Computed values

## bare (-111)-oriented monoclinic ZrO2 surface, ordered monolayer of the thiol C6H5F9S (R-SH → RS* + H*, R = 1H,1H,2H,2H-perfluorohexyl, H* on a surface anion), 3.38 molecules per nm², 3 per cell
rev-vdW-DF2 results
remark: this kind of calculation missed its lab check; such changes were mostly too negative; protons moved, so the layer isn't quite the equation's product
change in work function after coating, taken as the vacuum-level step with band bending neglected: 0.14 eV

## bare rutile SnO2(110), ordered monolayer of the phosphonic acid C8H19O3P (R-PO(OH)2 → RPO3H* + H*, R = octyl, H* on a surface anion), 2.33 molecules per nm², 1 per cell
r2SCAN+rVV10 on rev-vdW-DF2 geometries results
remark: this kind of calculation missed its lab check; sensitive to the slab's thickness; such changes were mostly too negative; protons moved, so the layer isn't quite the equation's product
change in work function after coating, taken as the vacuum-level step with band bending neglected: -1.28 eV

## bare wurtzite ZnO(10-10), ordered monolayer of the amine C10H6F17N (R-NH2 → RNH2*, R = 1H,1H,2H,2H-perfluorodecyl), 1.99 molecules per nm², 1 per cell
r2SCAN+rVV10 on rev-vdW-DF2 geometries results
remark: this kind of calculation missed its lab check; such changes were mostly too negative
change in work function after coating, taken as the vacuum-level step with band bending neglected: -1.14 eV

## Ru(10-10) (clean surface), ordered monolayer of the carboxylic acid C5H10O2 (R-COOH → RCOO* + ½ H2, R = butyl), 4.36 molecules per nm², 1 per cell
optB88-vdW on rev-vdW-DF2 geometries results
remark: this kind of calculation missed its lab check; such changes were mostly too negative; noisy by about 0.05 eV
ΔΦ: -1.42 eV